Simulation summary

With r2SCAN, we obtain for Zn3BaP3 (space group Pm-3n) an electrons per atom (filled shells, Ba 5p) of 6.0, a band centre from the Fermi level (filled shells, Ba 5p) of -14.29 eV, an electrons per atom (filled shells, Zn 3d) of 9.9, a band centre from the Fermi level (filled shells, Zn 3d) of -7.37 eV, an electrons per atom (filled shells, P 3p) of 4.6 and a band centre from the Fermi level (filled shells, P 3p) of -2.84 eV.